Computed values

We ran r2SCAN+rVV10 on CoBi in P6₃/mmc, no. 194 and found that its DOS near EF (about ±0.2 eV) is 0.741 states/eV per atom and its ⟨vF⟩ is 4.702 10⁵ m/s.